NaSiP [R3m] was studied in DFT-PBE, where its magnetic moment equals 0.00 Bohr magnetons per atom.
NaTl2TaTe4 [I-42m] was studied in r2SCAN+rVV10, where its magnetic moment equals 0.00 Bohr magnetons per atom.
La2BeSi3 [P-6m2] was studied in DFT-r2SCAN, where its magnetic moment equals 0.00 Bohr magnetons per atom.
Mg5HfAl2B4 [P-6m2] was studied in DFT-PBEsol, where its magnetic moment equals 0.00 Bohr magnetons per atom.
Within r2SCAN+rVV10, K2Li2SrP2 [R-3m] is found to have a magnetic moment of 0.00 Bohr magnetons per atom.
MnZnGaGe2 [Cmme] was studied in DFT-r2SCAN, where its magnetic moment equals 0.00 Bohr magnetons per atom.
Within DFT-r2SCAN, CsDy2Cu3S5 [Cmc2_1] (remark: 4f moments left out) is found to have a magnetic moment of 0.00 Bohr magnetons per atom.
Within DFT-PBEsol, Zr2Ni2In [P4/mbm] is found to have a magnetic moment of 0.00 Bohr magnetons per atom.
Cs2SnCl4 [Aea2] was studied in r2SCAN+rVV10, where its magnetic moment equals 0.00 Bohr magnetons per atom.
Within r2SCAN+rVV10, Rb3Au3Sb2 [R-3m] is found to have a magnetic moment of 0.00 Bohr magnetons per atom.
Within r2SCAN+rVV10, PbI2 [Fd-3m] is found to have a magnetic moment of 0.00 Bohr magnetons per atom.
Zr3Cu2 [I4/mmm] was studied in DFT (LDA), where its magnetic moment equals 0.00 Bohr magnetons per atom.
Within DFT-r2SCAN, La2MnCrO6 [C2/m] is found to have a magnetic moment of 0.00 Bohr magnetons per atom.
BiAsTeSe2 [P3m1] was studied in r2SCAN+D4, where its magnetic moment equals 0.00 Bohr magnetons per atom.
LiBeN [P4/nmm] was studied in rev-vdW-DF2, where its magnetic moment equals 0.00 Bohr magnetons per atom.
Within r2SCAN+rVV10, RaBaSb [I4/mmm] is found to have a magnetic moment of 0.00 Bohr magnetons per atom.
Within DFT-r2SCAN, NaHfF5 [Cmcm] is found to have a magnetic moment of 0.00 Bohr magnetons per atom.
FeOsIr4 [P4/mmm] was studied in DFT-r2SCAN, where its magnetic moment equals 0.00 Bohr magnetons per atom.
Mn3NiH [P-4m2] was studied in DFT-r2SCAN, where its magnetic moment equals 0.00 Bohr magnetons per atom.
Li2TbGa [Fm-3m] was studied in DFT-r2SCAN (remark: 4f moments left out), where its magnetic moment equals 0.00 Bohr magnetons per atom.
PtIn [P6/mmm] was studied in r2SCAN+rVV10, where its magnetic moment equals 0.00 Bohr magnetons per atom.
BaTi2O5 [Pnma] was studied in r2SCAN+rVV10, where its magnetic moment equals 0.00 Bohr magnetons per atom.
ScMg2Al [P4/mmm] was studied in DFT-r2SCAN, where its magnetic moment equals 0.00 Bohr magnetons per atom.
ZrCl4 [Pca2_1] was studied in r2SCAN+rVV10, where its magnetic moment equals 0.00 Bohr magnetons per atom.